Computed values

Compound  Space group  System  Method  Remark  Result
tantalum monocarbide  Fm-3m  F bound to the Ta vacancy, F next to 5 Ta and 7 C, host C displaced off the lattice sites, including the vacancy's formation, F taken from HF with release of H2, removed Ta referred to the pure element  r²SCAN  not checked against measurements  solution energy without ZPE correction 5.92 eV; dissolution energy including zero-point vibrational energy 5.84 eV
amorphous TiO2 with 4.1×10¹⁴ OH/cm²  -  reaction [C5H5N]H* + Hf(NMe2)4 → [C5H5N]Hf(NMe2)3* + HNMe2 (Hf(NMe2)4 = tetrakis(dimethylamido)hafnium) at a full inhibitor layer of pyridine (bound by pyridine + H* → C5H6N*; 1.4 per nm²), 1.46 nm² cell  r²SCAN+rVV10  not checked against measurements; a lower path may exist; one patch of a glass that a learned potential made; the reference layer relaxed to a lower form; the top may be a constrained point on the way into the layer  transition-state energy referenced to the reactants at infinite separation -0.53 eV